DFT results

Compound, Space group, System, Theory, Remark, Result, experiment
cubic perovskite BaTiO3, -, -, PBEsol, -, "Poisson's ratio (Hill) 0.232; vL (polycrystal) 7.393 km/s; speed of sound (shear waves, polycrystal) 4.366 km/s; θD^el 618.3 K", "BaTiO3 (P4mm): Poisson's ratio = 0.3 (ceramic, poled, 5.55 g/cm3), longitudinal speed of sound = 5.65 km/s (293 K, sample density 5.5 g/cm3), transverse speed of sound = 3160 m/s (298 K, poled ceramic, constant D)"
ordered W0.25Mo0.75Te2, "Imm2, No. 44", under uniaxial strain of -0.5% in the [001] direction, rev-vdW-DF2, -, strain-induced change in total energy 0.254 meV per atom; uniaxial normal stress (compression negative) -0.594 GPa, -
MoO2, -, ultrathin sheet, PBE+U, -, IP 6.7 eV, -
Sc2BiAlO6, R3, -, PW91, -, theoretical band-gap energy 2.6 eV, -
CrNbO4, "Cmcm, No. 63", -, PBE, not the ground state, CBM effective mass 0.83 m_e, -
stannite Cu2HgSiTe4, -, under uniaxial strain of -0.75% in the [110] direction, PW91, -, cell volume per atom 29 Å³ per atom, -
Li2NiAs2O7, "Imma, No. 74", -, PBE+U, -, magnetization M 0.0 μB/atom, -
HgSSe4, "Pmn2_1, No. 31", -, rev-vdW-DF2, -, enthalpy of formation 0.2 eV per atom, -
TiTaC2, "C2/m, No. 12", "+2.25% strain along the [001] axis, no transverse cell relaxation", PET-OMAD-S (machine-learned potential), -, strain-induced change in total energy 7.360 meV per atom; uniaxial normal stress (compression negative) 9.978 GPa, -
Sc2GaAl3N6, "P3m1, No. 156", -, rSCAN, -, mh* (harmonic average over directions) 0.701 m_e, -
scheelite HfGeO4, -, under uniaxial strain of -0.5% in the [100] direction, RPBE, doubtful, CBM effective mass 0.72 m_e, -
ordered Sc0.75In0.25N, "Pm-3m, No. 221", "-2.4% equibiaxial strain in (001), other strain components zero", PBE, doubtful, static k value 61, -
YNi2P2, "I4/mmm, No. 139", -, PBEsol, -, cell volume per atom 14 Å³ per atom, -
famatinite-type Ga0.75Al0.25As, -, -, GFN1-xTB (tight binding), -, cell volume per atom 23 Å³ per atom, -
15R-SiC, -, -, WC, -, theoretical direct band gap 3.185 eV, "SiC (cubic, F-43m): smallest direct gap = 6.0 eV (300 K)"
ordered Mg0.25Zn0.75S0.5Se0.5, "P3m1, No. 156", under uniaxial strain of -2.25% in the [0001] direction, PBE, -, cell volume per atom 22 Å³ per atom, -
ZnSiN2, "P3m1, No. 156", -, PET-OMat-S (machine-learned potential), -, bulk modulus B0 162 GPa, -
InPbS, "R-3m, No. 166", -, LDA, -, cell volume per atom 27 Å³ per atom, -
fcc Al, -, -, PBE, -, bulk modulus B0 78 GPa, bulk modulus = 70 GPa (approximate)
Ga2SeS, -, sheet, HSE06@PBE, doubtful, E_vac − E_CBM 3.8 eV, -
Ba3GeTe4, Pm-3m, -, MACE-MPA-0 (machine-learned potential), -, Hill-averaged shear modulus GH 16.55 GPa; E_Hill 41.35 GPa; c11 72.50 GPa; c12 4.91 GPa; c44 9.81 GPa, -
Mg6CdZnO8, C2/m, +1.5% uniaxial strain along [100], vdW-DF, -, cell volume per atom 11 Å³ per atom, -
Co2Ni3Si10, "I4/mmm, No. 139", ε_biax = -1.5% in the (001) plane, r2SCAN, -, DOS within ~0.4 eV of EF 0.168 states/eV per atom; strain-induced change in total energy 4.464 meV per atom; average in-plane stress (tensile positive) -3.805 GPa, -
In2CuSn, "Fm-3m, No. 225", -, PBE, doubtful: the cell is unstable against strain in DFT, c11 35.86 GPa; c12 51.72 GPa; c44 -16.22 GPa, -
ordered HgS0.25Se0.75, "Cm, No. 8", -, MACE-MPA-0 (machine-learned potential), -, enthalpy of formation -0.2 eV per atom, -
BaTiCO, P3m1, -, PBEsol, doubtful, CBM effective mass 1.39 m_e, -
ZnSc2O4, Fd-3m, -, PBE, -, static k value 18, -
FeSe, -, "ultrathin sheet, uniaxially strained by +1% along a shortest lattice vector", PBE, doubtful, theoretical band-gap energy 0.0 eV, -
Cr2OSI2, Pmm2, -, r2SCAN+rVV10, -, enthalpy of formation -1.1 eV per atom, -
SnS, -, "ultrathin sheet, cell parameters taken from SnSe", r2SCAN, doubtful: it relaxed to a cell whose proportions differ from the given one's by over 8%, E_vac − E_CBM 3.1 eV, -
ThSi2, "Fm-3m, No. 225", -, LDA (VWN), doubtful, average Fermi velocity 6.832 10⁵ m/s, -
MgCoO2, "P3m1, No. 156", -, PBE, not the ground state; doubtful: the gap is so narrow that the bands may be crossed or inverted, theoretical band-gap energy 0.1 eV, -